Compound; Symmetry; Functional; Remark; Bulk modulus [GPa]
InKSTe; Cc; DFT (PBEsol); -; 19
B4P2AsSb; R3m; DFT (PBEsol); -; 141
CuLi4KO2Se; P4/mmm; DFT (PBEsol); -; 45
InTaTiC; P6_3mc; DFT (PBEsol); -; 167
SnHf2; I4/mmm; DFT (PBEsol); -; 123
PdRhAs; P4/nmm; PET-MAD-S 1.6 (machine-learned potential); -; 157
ZnMn3S2Te2; Pm; DFT (PBEsol); -; 34
TiNbMoCu; F-43m; SevenNet-l3i5 (machine-learned potential); -; 159
In2B2PSb3; P3m1; PET-MAD-S 1.6 (machine-learned potential); -; 64
ZrHfN2; Pmmn; r2SCAN meta-GGA; -; 274
Ba2AlNbO6; Fm-3m; SevenNet-0 (machine-learned potential); -; 153
NbLu2PO8; P-42m; DFT (PBEsol); -; 170
Al9NbTi2; P-3m1; BEEF-vdW; -; 114
AlInBSb3; P3m1; MACE-MPA-0 (machine-learned potential); -; 54
Cs2SrSn2S4; C2/m; DFT (PBEsol); -; 24
Ga2Al3P3Se3; Pmm2; HSEsol; -; 61
Hf2TiRuN4; P2/m; DFT (PBEsol); -; 282
In3Ga2AsBi4; R3m; DFT (PBEsol); -; 41
Rb2AsOF5; I4mm; SevenNet-l3i5 (machine-learned potential); -; 14
Al2RhRu2Nb; P4mm; PET-OMat-S (machine-learned potential); -; 197
In2TeSSe; Cc; SevenNet-l3i5 (machine-learned potential); -; 14
cobalt mononitride (CoN); F-43m; DFT (PBEsol); -; 279
VNIBr3; P-1; PET-MAD-S 1.6+D3(BJ) (machine-learned potential); -; 14
MoW2Ta; F-43m; DFT-LDA; -; 297
AgSr2LiO4; P4/mmm; HSEsol; -; 102
Hg3MgSe4; I-42m; DFT (PBEsol); -; 50
Cs2PdTe2; Immm; PET-OMAD-S (machine-learned potential); -; 21
BaPbW2O8; I-4m2; PET-OMAD-S (machine-learned potential); -; 59
InCu4Ca; F-43m; DFT (PBEsol); -; 99
InNi2Zn; P4/mmm; HSEsol; -; 155
Bi3Cd2Ca2K4Sb; Fmm2; HISS; -; 21
PtCo3Fe2; P4mm; DFT (PBEsol); doubtful: it relaxed to a cell whose proportions differ from the given one's by over 8%; 227